Q³ α-cristobalite SiO2(101) surface (4.9 SiOH nm⁻²), band of the antisymmetric C-H stretch of CH3 bonded to N (the higher in wavenumber of 2 such; 4 modes per cell) at the reacting site after the step O-SiMe3* + SiH(NMe2)3 → O-SiH(NMe2)2* + SiMe3(NMe2) (earlier: SiMe3(NMe2) binds at O-H and loses NMe2 as HNMe2), cell area 1.6 nm² by rev-vdW-DF2 (remark: not checked against measurements; the product may have lower forms) → per-cell infrared absorption intensity for light polarized normal to the surface 5.7 km/mol